{"compound": "HfZrO4", "space_group": "Pc", "system": "W on Hf's site next to a vacancy of O, polar orthorhombic phase, Hf and Zr in alternate (001) planes, charge +1, spin 1/2, on the O site with 2 Hf and 2 Zr at a mean 2.19 Å, about C1 symmetry, nucleus: Zr with 6 O at 2.06 to 2.23 Å, 3.41 Å from the atom with the most spin", "method": "PBEsol on HSE06 geometries", "remark": "hardly checked against measurements for such a metal; the isotropic part lacks core polarization", "b(⁹¹Zr) (axial hf coupling, A∥ = a + 2b) [MHz]": 0.83}